Simulation summary

Mg2WPd9 (P4/mmm), Zn substituting for Mg, 1 in 8 / r2SCAN meta-GGA / DOS within ~0.4 eV of EF 0.616 states/eV per atom
Hf3Y5N8 (R-3m), neutral nitrogen vacancy (next to 3 Hf and 3 Y), simulation box of 32 atoms / TM / DOS within ~0.4 eV of EF 0.228 states/eV per atom
ZrPd14Au (P4/mmm), neutral Pd vacancy (site 1 of 5), 32-atom cell / mTASK / DOS within ~0.4 eV of EF 1.025 states/eV per atom
Pt3Pd7 (P-1), In substituting for Pd (site 1 of 4), 1 in 21 / r2SCAN meta-GGA / DOS within ~0.4 eV of EF 1.443 states/eV per atom
Ir2TiScLa (I-4m2) / r²SCAN+SOC / DOS within ~0.4 eV of EF 0.817 states/eV per atom
Cu2RuO5 (C2/m), neutral ruthenium-on-copper antisite (4-fold site), simulation box of 32 atoms / GGA-PBEsol / DOS within ~0.4 eV of EF 0.632 states/eV per atom
Nb3Ti5C2N6 (Pm) / GGA-PBEsol / DOS within ~0.4 eV of EF 0.390 states/eV per atom
Ag2Zn3Al2 (C2/m), neutral Zn vacancy (next to 4 Ag, 3 Al and 5 Zn), 28-atom cell / r2SCAN meta-GGA / DOS within ~0.4 eV of EF 0.304 states/eV per atom
Bi2Zr4Sb (I-42d), phosphorus dopant on an antimony site, site fraction 1/4 / GGA-PBEsol / DOS within ~0.4 eV of EF 0.732 states/eV per atom
Ca5Mg (P4/mmm), neutral O interstitial, 24-atom cell / r2SCAN meta-GGA / DOS within ~0.4 eV of EF 0.964 states/eV per atom
Ba2RuSnO6 (Fm-3m) / SOGGA / DOS within ~0.4 eV of EF 0.382 states/eV per atom / spin polarization around the Fermi energy -70.52 % / largest atomic spin magnetic moment 1.400 μB
BiSn2Cu3 (P63/mmc) / r²SCAN+SOC / DOS within ~0.4 eV of EF 0.371 states/eV per atom
ThSi2-type YSi2 (I41/amd), potassium dopant on an yttrium site, 25% K substitution / HSE06 hybrid DFT / DOS within ~0.4 eV of EF 0.297 states/eV per atom
ScPd7P2 (I4/mmm), neutral Pd vacancy (4-fold site), 30-atom cell / N12 / DOS within ~0.4 eV of EF 0.398 states/eV per atom
Y2PdGa2 (C2/m) / HISS / DOS within ~0.4 eV of EF 0.487 states/eV per atom
SnCu3 (P63/mmc) / SG4 / DOS within ~0.4 eV of EF 0.262 states/eV per atom